Q: What does HSE06 on r²SCAN geometries give for an O atom (bonded to 2 In, 1 Ga and 1 Zn; 3.63 Å from the defect) at an O vacancy holding one H (charge -1; as H on metal; the missing O was bonded to 1 In, 1 Ga and 1 Zn; nearest metals In at 1.5 Å, Ga at 1.7 Å, Zn at 1.9 Å, Zn at 3.4 Å and Zn at 3.4 Å) in amorphous InGaZnO4 with a low mass density of 5.24 g cm⁻³ (remark: such values missed their lab check; a learned potential made the glass; metals trap two of the electrons, and in HSE06 such forms are almost never as stable as charge +1)?
A: The C_Q(¹⁷O) is 2.89 MHz.